tetragonal Ni7Al [No. 139] ((100) biaxial strain, ε = -1.5%) was studied in r²SCAN, where its cell parameter along the c axis equals 13.82 Å, its theoretical density equals 8.563 g/cm^3, its mean nearest-neighbour distance equals 2.427 Å, its shortest bond length from Ni to its first coordination sphere equals 2.407 Å, its longest Ni–neighbour distance in the first coordination sphere equals 2.503 Å and its out-of-plane strain normal to (100) equals 1.724 %. tetragonal Au3BiS4 [No. 121] was studied in r²SCAN (remark: doubtful: two programs disagree under PBEsol), where its cell parameter along the c axis equals 11.48 Å. rhombohedral Cd5STe4 [No. 160] was studied in r²SCAN (remark: doubtful: two programs disagree under PBEsol), where its cell parameter along the c axis equals 55.66 Å. tetragonal CdHgS2 [No. 122] ((100) biaxial strain, ε = +0.5%) was studied in HSE06, where its cell parameter along the c axis equals 11.88 Å, its theoretical density equals 6.069 g/cm^3, its mean nearest-neighbour distance equals 2.555 Å, its shortest bond length from S to its first coordination sphere equals 2.551 Å, its longest S–neighbour distance in the first coordination sphere equals 2.567 Å and its out-of-plane strain normal to (100) equals -0.726 %.